Formula; Symmetry; Theory; Result
PbZrCl2; P-3m1; r2SCAN+rVV10, for the best-conducting or the mean polarisation; "photon energy at which transitions between bands give an ε2 of 1 for the best-conducting or the mean polarisation 0.73 eV; energy of the lowest plasmon for the best-conducting or the mean polarisation 5.36 eV"
Y2SnC; P63/mmc; r2SCAN+rVV10, for the best-conducting or the mean polarisation; "photon energy at which transitions between bands give an ε2 of 1 for the best-conducting or the mean polarisation 0.79 eV; energy of the lowest plasmon for the best-conducting or the mean polarisation 13.46 eV"
KPt2B2; Cmcm; r2SCAN, for the best-conducting or the mean polarisation; "photon energy at which transitions between bands give an ε2 of 1 for the best-conducting or the mean polarisation 2.68 eV; energy of the lowest plasmon for the best-conducting or the mean polarisation 1.44 eV"
ThTe4; P4/mcc; r2SCAN, for the best-conducting or the mean polarisation; photon energy at which transitions between bands give an ε2 of 1 for the best-conducting or the mean polarisation 1.06 eV